Calculated properties

## amorphous Ga₂O₃ (a-Ga₂O₃), Ga atom (bonded to 4 O; 3.93 Å from the defect) at an O vacancy holding one H (charge +1; as H on metal; the missing O was bonded to 3 Ga; nearest metals Ga at 1.6 Å, Ga at 2.8 Å, Ga at 3.0 Å, Ga at 3.1 Å and Ga at 3.3 Å)
DFT-r2SCAN results
remark: such values missed their lab check; a learned potential made the glass
quadrupole coupling C_Q of ⁷¹Ga: 15.4 MHz
field-gradient asymmetry η: 0.75

## Ga-Zn-O in the amorphous phase (Ga:Zn at. ratio 1:1), Ga atom (bonded to 4 O; to 5 O without the defect; 2.33 Å from the defect) at interstitial H (charge +1; as a hydroxyl; nearest metals Ga at 2.3 Å, Ga at 2.3 Å, Zn at 2.4 Å, Ga at 2.7 Å and Zn at 3.0 Å)
HSE06 on r2SCAN geometries results
remark: such values missed their lab check; a learned potential made the glass; includes a lasting rearrangement of the glass
quadrupole coupling C_Q of ⁷¹Ga: 25.8 MHz

## amorphous Ga-Zn oxide (Ga:Zn = 2:1), Ga atom (bonded to 4 O at 1.82 to 1.87 Å), defect-free, quenched sample 5
DFT-r2SCAN results
remark: such values missed their lab check; a learned potential made the glass; the sign means little, as η is near 1
quadrupole coupling C_Q of ⁷¹Ga: -10.6 MHz
field-gradient asymmetry η: 0.98

## In-Ga-O in the amorphous phase (In:Ga at. ratio 1:5), Ga atom (bonded to 4 O; 3.79 Å from the defect) at interstitial H (charge -1; as a hydroxyl; nearest metals Ga at 2.3 Å, Ga at 2.6 Å, In at 2.7 Å, Ga at 2.8 Å and Ga at 3.1 Å)
DFT-r2SCAN results
remark: such values missed their lab check; a learned potential made the glass; metals trap two of the electrons, and in HSE06 such forms are almost never as stable as charge +1
quadrupole coupling C_Q of ⁷¹Ga: 15.2 MHz
field-gradient asymmetry η: 0.84

## amorphous Ga-Zn oxide (Ga:Zn = 5:1), Ga atom (neighbours O at 1.83, 1.83, 1.84 and 1.85 Å; nearest metal Ga at 3.03 Å; 2.19 Å from the defect) at an O vacancy (charge +2; the missing O was bonded to 3 Ga; nearest metals Ga at 2.0 Å, Ga at 2.2 Å, Ga at 2.2 Å, Ga at 3.1 Å and Ga at 3.6 Å)
HSE06 on r2SCAN geometries results
remark: such values missed their lab check; a learned potential made the glass
quadrupole coupling C_Q of ⁷¹Ga: 20.3 MHz
field-gradient asymmetry η: 0.25

## amorphous In-Ga oxide (In:Ga = 1:2), Ga atom (bonded to 5 O; to 6 O without the defect; 2.33 Å from the defect) at an O vacancy holding two H (charge +2; as one H on metal and a hydroxyl; the missing O was bonded to 3 Ga; nearest metals Ga at 2.0 Å, Ga at 2.1 Å, Ga at 2.3 Å, Ga at 2.8 Å and Ga at 3.1 Å)
HSE06 on r2SCAN geometries results
remark: such values missed their lab check; a learned potential made the glass
quadrupole coupling C_Q of ⁷¹Ga: -17.3 MHz

## a-InGaZnO (In:Ga:Zn = 1:4:1), Ga atom (bonded to 4 O at 1.79 to 1.89 Å), defect-free, quenched sample 6
HSE06 on r2SCAN geometries results
remark: such values missed their lab check; a learned potential made the glass
quadrupole coupling C_Q of ⁷¹Ga: -21.3 MHz